Computed values

According to HSE06 on r2SCAN geometries, an O atom (neighbours Zn at 1.92 Å (which has 4 O), Ga at 1.95 Å (4 O), In at 2.19 Å (5 O), In at 2.46 Å (6 O); 2.85 Å from the defect) at an O vacancy (charge 0; the missing O was bonded to 1 In and 2 Ga; nearest metals Ga at 1.6 Å, In at 1.7 Å, Ga at 2.2 Å, Zn at 2.9 Å and In at 3.1 Å) in amorphous phase of In-Ga-Zn-O with 2:3:1 cation stoichiometry (remark: such values missed their lab check; a learned potential made the glass) has a C_Q(¹⁷O) of -3.05 MHz and an electric-field-gradient (EFG) asymmetry η of 0.46.

According to RPBE on r2SCAN geometries, amorphous TiSi with one added Pd atom (atom relaxed after insertion at the largest voids, unweighted mean over sites) (remark: not checked against measurements; a learned potential made the glass) has a formation energy in the Pd-rich limit (bulk Pd reference) of -0.67 eV.

At the DD-RSH-CAM level, Dy-site Re in C-type Dy2O3 (site 8a, first coordination shell 6 × O, average site–O distance 2.28 Å) (remark: spin-orbit coupling matters here, and is left out; less sure for a partly filled d or f shell; the host's gap may be too wide) shows a (+1/0) CTL above the VBM of 5.60 eV, a (+1/0) CTL below the CBM of 1.13 eV, a (0/−1) CTL above the VBM of 6.57 eV and a (0/−1) CTL below the CBM of 0.16 eV.

At the r2SCAN+rVV10 level, a surface O atom (bonded to 2 Ti, and to Al of the adsorbate; level with the adsorbate-free surface's top heavy atom; one of 2 alike) beside the adsorbed product of the step AlMe3 → AlMe2* + Me* on clean rutile TiO2(110) surface (surface coverage 0.87 nm⁻²) (remark: the product may have lower forms) shows a shortest O–Ti bond length of 1.90 Å, a d_max(O–Ti) of 2.00 Å and a length of the O-Al bond to the adsorbed species of 1.87 Å.

According to r2SCAN on r2SCAN+rVV10 geometries, a Cl atom (bonded to Hf; 2.3 Å above the adsorbate-free surface's top heavy atom; one of 3 alike) of intact adsorbed HfCl4 on SiO2(10-10) (α-quartz) hydroxylated with 7.6 vicinal silanols per nm² (surface coverage 0.76 nm⁻²) has an atoms-in-molecules (AIM) charge on Cl in the ground state of -0.58 e, a final-state Bader charge of Cl, including the core-hole charge of 0.11 e, a screening electrons gained by the adsorbate with the core hole (Bader count, which overstates charge transfer) of 0.08 and a spread of initial-state Cl 2p3/2 binding-energy shifts over like sites (maximum minus minimum) of 0.10 eV.

At the LAK with a full core hole on r2SCAN geometries level, an O atom (neighbours Ga at 1.88 Å (which has 5 O), In at 2.06 Å (6 O), In at 2.17 Å (6 O); 3.12 Å from the defect) at an O vacancy (charge 0; the missing O was bonded to 3 Ga; nearest metals Ga at 1.5 Å, Ga at 1.5 Å, Ga at 2.4 Å, Ga at 3.0 Å and Ga at 3.0 Å) in amorphous indium-gallium oxide (1:2 In:Ga) (remark: such values missed their lab check; a learned potential made the glass) shows an oxygen K-edge absorption threshold shift ΔE relative to the same atom in the absence of the defect of -0.67 eV and an O K-edge XAS spectral centroid relative to that of the same atom in the absence of the defect of 0.42 eV.

According to RPBE//rev-vdW-DF2, the reaction Hf(N(CH3)2)4(NH2)* → Hf(N(CH3)2)4(NH)* + H* on Hf/N-terminated HfN(100) has an energy barrier for the surface reaction from the adsorbed initial state of 1.25 eV.

According to DFT-r2SCAN, a Zn atom (bonded to 4 O; 3.93 Å from the defect) at an O vacancy holding two H (charge 0; as two H on metals; the missing O was bonded to 2 In and 2 Zn; nearest metals In at 2.0 Å, Zn at 2.0 Å, Zn at 2.2 Å, In at 2.7 Å and Ga at 3.3 Å) in amorphous phase of InGaZnO4 (3 K/ps quench) (remark: such values missed their lab check; a learned potential made the glass) has a ⁶⁷Zn quadrupolar coupling constant C_Q of 17.0 MHz and an electric-field-gradient (EFG) asymmetry η of 0.78.

At the G0W0@ωB97X-D3(BJ)//ωB97X-D3(BJ) level, gaseous ZnCl2(thf) (name: dichloro(tetrahydrofuran)zinc) shows a binding energy of occupied level 1, counted from the highest, with levels of like energy grouped of 10.9 eV.

At the PBEsol on HSE06 geometries level, Sc on Mg's site next to a vacancy of Mg in MgO in Fm-3m (charge +1, spin 1, about C2v symmetry, nucleus: Mg with 6 O at 2.00 to 2.23 Å, 2.23 Å from the atom with the most spin, mean of 2 alike) (remark: HSE06, which gave the structure, may spread the hole too far) shows a magnesium-25 quadrupole coupling constant eQV_zz/h of 2.21 MHz and a local spin population from Voronoi analysis of 0.005 electrons.

At the DFT-r2SCAN level, vacancy-assisted Be migration in MoP in P-6m2 (occupying the P lattice site, associated with a missing P atom) shows a Bader charge on Be at the saddle point of 1.10 e, a μ(Be) at the transition state of 0 μB, a relaxation volume ΔV_rel at the transition state of -6.1 Å³, a shortest Be–Mo separation in the transition-state geometry of 2.46 Å and a shortest Be–P separation in the transition-state geometry of 3.14 Å.

According to harmonic transition-state theory on optB88-vdW//rev-vdW-DF2, the reaction CH3CH(CH3)OH* → CH3CH(CH3)O* + H* on Ru(0001) precovered with 1.3 PhEt per nm² (1.59 nm² cell, PhEt: ethylbenzene) (remark: the same calculation in rev-vdW-DF2 missed its lab check on clean surfaces' barriers; any barrier to entering the layer is left out; may be too fast, as any rise to the separated fragments isn't counted) has a log10 of the probability of reaction per impinging gas molecule at 300 °C, provided the layer does not block it of -0.3.

At the ωB97M-V/SMD//B3LYP-D4 level, the aqueous cleavage of the Ge-N bond of Ge(OH)3-NHGeH3 (a cluster model of germanium oxynitride) by water (in neat water with 3 additional explicit waters, associative route) (remark: this method missed its lab check) shows an in vacuo electronic energy contribution to the free energy of activation at 25 °C of -3.7 kJ/mol, a solvation contribution to the Gibbs free energy of activation (implicit solvent, 25 °C) of 1.8 kJ/mol, a zero-point component ΔE_ZPE of the Gibbs activation energy at 25 °C of 5.6 kJ/mol, a thermal enthalpy contribution to the Gibbs free energy of activation at 25 °C of -5.2 kJ/mol and an activation entropy term −TΔS‡ at 25 °C of 55.5 kJ/mol.

At the r2SCAN+rVV10 level, AlN(0001) after 6.0 HF per nm² adsorb on a surface having three Al–OH and one Al–H2O per four top-layer Al atoms (surface area of 1.00 nm² per cell) (remark: a rebuilt layer, which a real surface needn't reach; from a provisional projection; the polar slab has an unscreened field; the starting surface has a lower form) shows a back-bond strength as mean ICOHP before modification, Al–N bonds that stay intact at surface Al bonding to 1 added F of -5.54 eV and an average Al-N back-bond ICOHP after surface modification (unbroken bonds, surface Al with 1 added F) of -5.59 eV.

At the r2SCAN+rVV10 with HSE06 band edges level, Al-site Zr in GaAlSb2 in P-4m2 (ordered compound, μi set to the pure elements) (remark: not checked against measurements) shows a formation energy with the Fermi level at midgap of 1.13 eV and a favoured charge state with the Fermi energy at the middle of the band gap of 1 e.

According to DFT-r2SCAN, the In PKA in InP in F-43m (E_PKA = 11.9 eV, single run, coordination 4 P, 144-atom box, 0 K, recoil angle ≈3° to [111] and 3° to a PKA-to-neighbor bond vector, impact parameter b = 0.1 Å for P 2.5 Å ahead) (remark: not checked against measurements) has a max. PE over trajectory frames (perfect lattice taken as zero) of 10.28 eV.